Simulation summary

formula & symmetry & system & expt. & functional & result \\
\hline
NiAs-type MnSe & P63/mmc & (10-12) surface & - & r2SCAN & surface energy 0.59 J/m² \\
strontium nickel tungstate & #87 & - & - & r2SCAN+U with the gap of HSE06, with independent particles & film's extinction coefficient k at 193 nm 1.55; film's refractive index n at 193 nm 1.66 \\
cubic yttrium oxyfluoride & #216 & - & - & r2SCAN & shear modulus 74 GPa; Young's modulus 192 GPa \\
Hf2NbHgB4 & #156 & - & - & r2SCAN & density 11.60 g/cm³; cohesive energy 6.31 eV/atom; states at Fermi level 0.435 per eV per atom \\
Cs2BeSnTe4 & #70 & temperature: 300 & - & r2SCAN+rVV10 & lattice thermal conductivity in its best direction at 300 K by the Boltzmann equation in r2SCAN 0.50 W/(m K); mean lattice thermal conductivity with one isotope of each element at 300 K by the Boltzmann equation in r2SCAN 0.32 W/(m K); share of the heat-carrying phonons' scattering that is by four-phonon collisions at 300 K by the Boltzmann equation in r2SCAN 19.2 %; free path beyond which half of the heat is carried at 300 K by the Boltzmann equation in r2SCAN 3.0 nm; lattice thermal conductivity along a at 300 K by the Boltzmann equation in r2SCAN 0.50 W/(m K); lattice thermal conductivity along b at 300 K by the Boltzmann equation in r2SCAN 0.23 W/(m K) \\
wurtzite lithium fluoride & #186 & - & - & r2SCAN & hydrostatic piezoelectric coefficient 4.7 pC/N; least principal strain coefficient in a field along the polar axis -13.2 pC/N; largest piezoelectric shear coefficient 36.2 pC/N; largest coupling of a shear thickness vibration 34.2 % \\
hP6-tungsten diboride & - & (10-10) surface & - & r2SCAN & surface energy 3.32 J/m² \\
potarite (PdHg) & #123 & spin-orbit: if heavy & - & Ziman's formula (on r2SCAN's electron-phonon coupling, with PBEsol's spin-orbit correction) & rise of the phonon-limited resistivity with temperature at 300 K in r2SCAN, with any correction for spin-orbit coupling 0.343 % per K \\
Li2WN2 & #194 & temperature: 300 & - & HSE06 & lattice thermal conductivity in its best direction at 300 K by the Boltzmann equation in HSE06 100.04 W/(m K); mean lattice thermal conductivity with one isotope of each element at 300 K by the Boltzmann equation in HSE06 75.24 W/(m K); share of the heat-carrying phonons' scattering that is by four-phonon collisions at 300 K by the Boltzmann equation in HSE06 2.4 %; free path beyond which half of the heat is carried at 300 K by the Boltzmann equation in HSE06 123.2 nm; lattice thermal conductivity along a at 300 K by the Boltzmann equation in HSE06 100.04 W/(m K); lattice thermal conductivity along b at 300 K by the Boltzmann equation in HSE06 100.04 W/(m K) \\
Sn3Te2Se & #8 & - & - & r2SCAN+rVV10 & volume 30.2 Å³ per atom \\
HgIn4Te3 & #13 & - & - & r2SCAN+rVV10 & formation energy -0.29 eV per atom \\
Lu3O4F & #12 & (001) surface & - & r2SCAN & ionization potential 6.35 eV \\
Lu3Pd8Sb4 & Fm-3m & - & - & r2SCAN & bulk modulus 130 GPa \\
Cs4BiFeO6 & Pmmn & - & - & r2SCAN+U & formation energy -1.53 eV per atom \\
TiCoNi2H & #123 & - & - & r2SCAN & formation energy -0.26 eV per atom \\
Cs2CuAuO2 & #136 & - & - & r2SCAN+U & density 6.02 g/cm³; energy above competing phases -3 meV/atom \\
BaPr2Te2F4 & #139 & - & - & r2SCAN & formation energy -3.31 eV per atom \\
lead monoxide & #146 & - & PbO (litharge, P4/nmm): density 9.334 g/cm³ (300 K, X-ray cell volume); PbO (phase not stated): cohesive energy 661.5 kJ/mol (standard enthalpy of atomisation at 298 K) & r2SCAN & density 8.93 g/cm³; energy above competing phases 36 meV/atom; cohesive energy 4.04 eV/atom \\
K3NiH4Br & #129 & temperature: 300 & - & Boltzmann equation in PET-MAD, on a structure that the potential relaxed and DFT didn't & mean lattice thermal conductivity at 300 K by the Boltzmann equation in a learned potential 1.28 W/(m K); lattice thermal conductivity in its best direction at 300 K by the Boltzmann equation in a learned potential 1.44 W/(m K); lattice thermal conductivity in its worst direction at 300 K by the Boltzmann equation in a learned potential 0.95 W/(m K); ratio of the best direction's lattice thermal conductivity to the worst's at 300 K by the Boltzmann equation in a learned potential 1.51; mean lattice thermal conductivity with one isotope of each element at 300 K by the Boltzmann equation in a learned potential 1.28 W/(m K); mean width of the phonons, as a share of their frequency, at 300 K by the Boltzmann equation in a learned potential 5.00 % \\
NiAs2S4 & #14 & - & - & HSE06+D3 & volume 20.9 Å³ per atom \\
calcium pyrovanadate & #46 & - & - & r2SCAN & hydrostatic piezoelectric coefficient 3.3 pC/N; least principal strain coefficient in a field along the polar axis -6.8 pC/N; largest piezoelectric shear coefficient 30.1 pC/N; largest coupling of a shear thickness vibration 11.9 % \\
HfNbV4 & F-43m & - & - & r2SCAN & density 8.43 g/cm³; cohesive energy 5.24 eV/atom; states at Fermi level 1.456 per eV per atom \\
BaYSbS4 & #62 & - & - & r2SCAN, on the structure from HSEsol, of the electrons alone, at long wavelengths & refractive index in r2SCAN 2.698; birefringence in r2SCAN 0.271 \\
CsAsO3 & #14 & - & - & Boltzmann equation in r2SCAN & share of the lattice thermal conductivity that is tunnelling between modes at 300 K by the Boltzmann equation in r2SCAN 19.00 %; ratio of the best direction's lattice thermal conductivity to the worst's at 300 K by the Boltzmann equation in r2SCAN 2.25; lattice thermal conductivity in its worst direction at 300 K by the Boltzmann equation in r2SCAN 0.66 W/(m K); mean width of the phonons, as a share of their frequency, at 300 K by the Boltzmann equation in r2SCAN 4.60 %; mean lattice thermal conductivity in r2SCAN at 300 K 1.01 W/(m K) \\
Li3MgHf8Zr4N16 & #12 & - & - & r2SCAN & net magnetic moment 0.00 μB per atom \\
Te2Se & P2/c & - & - & r2SCAN & volume 35.9 Å³ per atom \\
Ba9La2Ti12O36 & #156 & - & - & r2SCAN & bulk modulus 122 GPa \\
calcium metaborate(I) & - & temperature: 300 & - & Boltzmann equation in the hybrid HSE06 & mean lattice thermal conductivity at 300 K by the Boltzmann equation in HSE06 3.92 W/(m K); lattice thermal conductivity in its worst direction at 300 K by the Boltzmann equation in HSE06 1.98 W/(m K); ratio of the best direction's lattice thermal conductivity to the worst's at 300 K by the Boltzmann equation in HSE06 3.94; mean width of the phonons, as a share of their frequency, at 300 K by the Boltzmann equation in HSE06 3.98 %; share of the lattice thermal conductivity that is tunnelling between modes at 300 K by the Boltzmann equation in HSE06 12.23 % \\
NiMnAl2O6 & R3 & temperature: 300 & - & Boltzmann equation in PET-OMat, on a structure that the potential relaxed and DFT didn't & mean lattice thermal conductivity at 300 K by the Boltzmann equation in a learned potential 16.81 W/(m K); lattice thermal conductivity in its best direction at 300 K by the Boltzmann equation in a learned potential 18.21 W/(m K); lattice thermal conductivity in its worst direction at 300 K by the Boltzmann equation in a learned potential 16.10 W/(m K); ratio of the best direction's lattice thermal conductivity to the worst's at 300 K by the Boltzmann equation in a learned potential 1.13; mean lattice thermal conductivity with one isotope of each element at 300 K by the Boltzmann equation in a learned potential 16.98 W/(m K); mean width of the phonons, as a share of their frequency, at 300 K by the Boltzmann equation in a learned potential 1.00 % \\
HfTi3N5 & #63 & - & - & r2SCAN & volume 10.2 Å³ per atom \\
SrIn & #43 & (010) surface & - & r2SCAN & surface energy 0.42 J/m² \\
Al2Ti2SnGeSiO13 & #143 & - & - & r2SCAN & largest coupling of a longitudinal thickness vibration 0.2 %; largest longitudinal piezoelectric strain coefficient 0.8 pC/N; largest longitudinal piezoelectric stress coefficient 0.22 C/m²; largest transverse coefficient e31,f of a clamped film 0.16 C/m²; largest longitudinal piezoelectric voltage coefficient 11.9 mV m/N; largest harvesting figure e31,f²/ε 0.2 GPa \\